First-principles data

With rev-vdW-DF2, we obtain for Cp adsorbed on Mo(110) a net Bader charge on the adsorbate of -0.94 e, a work function change on adsorption (one adsorbate per 1.12 nm²) of -0.65 eV and a highest harmonic wavenumber of the adsorbate of 3119 cm-1.
With rev-vdW-DF2, we obtain for CH3CHC(O)CHC adsorbed on the Ru (0001) facet a net Bader charge on the adsorbate of -1.03 e, a work function change on adsorption (one adsorbate per 1.02 nm²) of -0.46 eV and a highest harmonic wavenumber of the adsorbate of 3047 cm-1.